First-principles data

Within r²SCAN, the (010) surface of CaYSi2 in Pmn21 is found to have a work function φ of 2.20 eV. Within r²SCAN+U, scaled to measurement, La1 O6 Ta1 Zr1 in P312 is found to have a Mn⁴⁺ ²E line position calculated with r²SCAN+U of 1.86 eV. H1 In1 O2 in Pmn2<sub>1</sub> was studied in r²SCAN, where its total magnetic moment per atom equals 0.00 μ_B/atom. HF with O=C(O)C(F)(F)C(F)(F)F at 120 °C and 3000 Pa was studied in B3LYP-D3(BJ) (remark: the pressure is the additive's, beside 1,000 Pa of HF), where its transition state energy E<sub>TS</sub> with the helper molecule on nitride equals -0.48 eV and its energy of the helper-assisted saddle point on oxide equals 0.25 eV.